Within HSE12s, Ni$_5$Pd$_2$Fe(100) surface in I4/mmm, No. 139 (3.6 Å thin film) is found to have a vacuum work function of 4.43 eV.
Within r2SCAN, P$_{C}$ (next to 3 Mo and 1 Si) in MoSi$_2$C$_3$ in P6$_3$mc, No. 186 (1 in every 24 substituted) is found to have a ΔE$_{sub}$ of -0.26 eV.
Ta$_2$Ti in I4/mmm, No. 139 was studied in HSE06, where its density of states N(E) averaged over approximately E$_F$ ± 0.2 eV equals 1.473 states/eV per atom and its average Fermi velocity equals 3.861 10⁵ m/s.
Within HISS, Al$_2$ScYN$_4$ in R3m, No. 160 is found to have a calculated E$_g$ of 1.86 eV.
Within HSE06, Zr$_{Pt}$ in MgAgAs-type PtTiGe (1 in every 8 substituted) (remark: doubtful: it includes the strain energy of another functional's geometry) is found to have a ΔE$_{sub}$ of 6.01 eV.
Sn$_2$Ir$_2$Ba(010) surface in Fddd, No. 70 (5.8 Å thin film) was studied in HSE06 (remark: doubtful: it includes the strain energy of another functional's geometry), where its specific surface energy equals 1.04 J m⁻².
Y$_{La}$ in Bi$_4$La$_3$Ca in Pm$\bar{3}$m, No. 221 (1 in every 12 substituted) was studied in r2SCAN, where its lattice constant a equals 6.608 Å, its ⟨d$_{NN}$⟩ (dopant site, 6-fold coordination) equals 3.237 Å and its volume change per atom equals -0.877 %.
Within PBEsol, Co$_2$MoTi$_3$Si$_3$ in Amm2, No. 38 is found to have an elastic-constant Debye temperature T$_D$ of 584.4 K.
Within TM, Zn$_{Ge}$ in Al$_3$PdZr$_3$Ge$_2$ in P31m, No. 157 (1 in every 6 substituted) (remark: doubtful: it includes the strain energy of another functional's geometry) is found to have a ΔE$_{sub}$ of 0.60 eV.
Within HSE06, the (110) surface of VMo4Ir5 in P4/mmm (3.9 Å film) is found to have a density of states N(E) averaged over approximately E$_F$ ± 0.2 eV of 0.696 states/eV per atom.
Ba$_{Sr}$ (site 3 of 3) in Bi$_3$Sr$_7$O$_2$ in I4/mmm, No. 139 (1 in every 14 substituted) was studied in HSE06, where its density of states N(E) averaged over approximately E$_F$ ± 0.4 eV equals 0.374 states/eV per atom.
Within HSE06, ordered MoAs$_{1.5}$P$_{0.5}$ in P1, No. 1 is found to have a density of states N(E) averaged over approximately E$_F$ ± 0.4 eV of 0.137 states/eV per atom.
Within LDA, Ni$_2$Cu$_4$Sc$_2$Ge in C2/m, No. 12 (remark: doubtful: it includes the strain energy of another functional's geometry) is found to have a mixing enthalpy with respect to C2/m Sc$_2$Ni$_6$Ge and C2/m Sc$_2$Cu$_6$Ge of -18.22 meV/atom.
Neutral Va$_{Pd}$ in Zn$_6$AuPd$_2$ in P$\bar{6}$2m, No. 189 (relative to the pure elements, supercell of 27 atoms) was studied in BLYP (remark: doubtful: it includes the strain energy of another functional's geometry), where its E$_{form}$ equals 0.68 eV.
Al$_6$Cu$_2$NiPt(010) surface in Cm, No. 8 (4.1 Å thin film) was studied in HSE06, where its density of states N(E) averaged over approximately E$_F$ ± 0.2 eV equals 0.349 states/eV per atom.
Ca$_{La}$ in Al$_6$CuLa$_2$Si$_4$ in R$\bar{3}$m, No. 166 (1 in every 8 substituted) was studied in r2SCAN+SOC, where its density of states N(E) averaged over approximately E$_F$ ± 0.4 eV equals 0.249 states/eV per atom.
MnCaOS in Cmc2$_1$, No. 36 was studied in LDA (remark: not the ground state), where its net magnetic moment μ equals 1.25 μ_B/atom.
Within GFN1-xTB (tight binding), CSi$_3$ in Pmmn, No. 59 is found to have a calculated E$_g$ of 0.00 eV.
NaGeSb(10$\bar{1}$0) surface in P6$_3$mc, No. 186 (7.0 Å thin film) was studied in LDA, where its calculated E$_g$ equals 0.36 eV.
Within r2SCAN, the (100) surface of MnAgZn in P4/nmm (6.9 Å film) is found to have a net magnetic moment μ of 0.95 μ_B/atom.
Within r2SCAN, zinc selenide (ZnSe) in Cm, No. 8 is found to have a lattice constant a of 6.935 Å, a b lattice parameter of 4.004 Å and a unit-cell parameter c of 19.79 Å.
Within PBEsol, MnTiF6 in Fm-3m is found to have an average volume per atom of 15.4 Å^3/atom.
Neutral Va$_{O}$ (site 1 of 2) in Ba$_6$NO$_3$F$_2$ in C2/m, No. 12 (relative to the pure elements, supercell of 36 atoms) was studied in PBEsol, where its E$_{form}$ equals 5.97 eV.
Within r2SCAN+SOC, K substituting for Rb in RbMo3S3 in P63/m (1 in 4) is found to have a ΔE$_{sub}$ of 0.11 eV.